Simulation summary

* −2% strained F-Si(O)(O)-O-Si-CH₃ dimer: VASP (PBE, half hole) O 1s core-level shift -0.22 eV, ΔE_B(Si 2p) of the right atom 1.31 eV
* SrY₄Si₄ in Pmmn: r2SCAN average surface energy γ_avg of the Wulff particle 0.59 J m⁻², dominant facet family's share of the equilibrium crystal shape (ECS) area 58 %, flatness of the equilibrium crystal shape 2.59, crystal elongation from the Wulff construction 1.3, ECS sphericity 0.74, E_form (5 nm NP) -0.606 eV atom⁻¹
* ordered Mg₀.₅Zn₀.₅Se₀.₅S₀.₅ in P3m1: a fit to the RPA's screening (on r2SCAN's bands) range-separation parameter of the model dielectric function 1.21 Å⁻¹
* NaPF₆ in Fm-3m: r2SCAN ρ 2.39 g/cc, E_compound − E_competing phases 8 meV per atom, E_coh per atom 4.17 eV atom⁻¹; vs experimental value: density 2.369 g/cm³ (298 K)
* CuI doped to 10^15.1 cm⁻³ with lithium and grown at 350 °C with the anion chemical potential a fraction 1 of the way from the anion-poor to the anion-rich limit: VASP (PBEsol with hybrid band edges) log₁₀(p/cm⁻³) 19.48, log₁₀ solid solubility (cm⁻³) 21.44, supersaturation in energy terms -0.784 eV
* AcRhGe in Pnma, (101) face: r2SCAN surface energy σ 0.67 J m⁻²
* KBi₂Te₄ in R-3m, (10-14) face: r2SCAN ionization potential (IP) 4.58 eV
* ThOSe in P4/nmm, (100) face: HSE06, with the vacuum from r2SCAN+rVV10 HSE06 ionisation potential (IP) 4.57 eV, HSE06 electron affinity 3.00 eV
* D022 HfAl₃: r2SCAN formation energy from the elements -0.42 eV atom⁻¹
* Ag₃SBr in R-3c: r2SCAN ρ 6.39 g/cc, E_compound − E_competing phases 36 meV per atom, E_coh per atom 2.79 eV atom⁻¹
* ATO-type AlPO4 at 315 K and 4 bar, 10% CF4 in N2, emptied to 0.02 bar: VASP (rev-vdW-DF2) cyclic adsorption capacity 0.542 mmol/g
* ordered Cd₀.₅Zn₀.₅Se₀.₅S₀.₅ in P3m1: DD-RSH-CAM with spin-orbit coupling offset of the lowest direct gap above the band gap calculated with DD-RSH-CAM 0.00 eV
* Li3OBr in Cmcm: r2SCAN+rVV10 self-trapping energy of the hole polaron 0.88 eV, position of the hole polaron level relative to the valence band edge 2.32 eV
* Mg₃O₂(OH)₂ in R-3m: r2SCAN calculated band gap 5.04 eV
* YOBr in P4/nmm: r2SCAN+D4 net magnetic moment μ 0.00 μB per atom
* La3SbAs2 in P-3m1: r2SCAN+rVV10 formation energy from the elements -1.72 eV atom⁻¹